First-principles data

Q: What does r2SCAN+D3(BJ) give for monoclinic ZrTeS₂ [Pm] (+3% equibiaxial strain in (001))?
A: The theoretical smallest direct gap is 0.626 eV.

Task: estimate the DFT-HSE06 result for InGa5Al2As8 [C2] (at 1.5 GPa).
Answer: theoretical smallest direct gap 1.543 eV and hole mass (harmonic mean over directions) 0.172 m_e